Calculated properties

tetragonal Mn2ErGe2(1 0 0) in I4/mmm, 5.8 Å slab
functional: PET-OMat-S (machine-learned potential)
surface energy: 1.64 J/m2

orthorhombic CuFrO in Cmcm
functional: PET-MAD-S 1.6 (machine-learned potential)
shear modulus (Hill average): 9.51 GPa
Young's modulus (Hill average): 24.71 GPa
Poisson's ratio (Hill average): 0.298
longitudinal speed of sound in a polycrystal: 2.342 km/s
transverse speed of sound in a polycrystal: 1.255 km/s
elastic Debye temperature: 137.9 K

K2MnI5 in I4mm, (100) surface, 8.3 Å film
functional: TM
ionization potential: 5.82 eV

tetragonal CoCrV2 in P4/mmm
functional: DFT-r2SCAN
remark: doubtful
density of states within about 0.4 eV of the Fermi level: 0.767 states/eV per atom
spin polarisation near the Fermi level: 63.62 %
shear modulus (Hill average): 61.80 GPa
Young's modulus (Hill average): 166.3 GPa
elastic constant C11: 311.1 GPa
elastic constant C12: 130.4 GPa